First-principles data

We ran PBE0-D3(BJ) on r2SCAN+rVV10 geometries on the reaction Si-O + H2O → Si-OH + H-O of one molecule with one Si-O bond in amorphous La2Si2O7 (mean over 3 typical bonds) (remark: barely checked against measurements; a learned potential made the glass; probably about 0.2 eV too low, to judge by coupled cluster on molecules; the search is unsure in glasses with a metal; at some sites the attacked bond doesn't fully break; a higher saddle may lie on the way; at some sites a higher saddle may lie on the way) and found that its reaction barrier measured from the free molecule and the empty glass is 1.21 eV.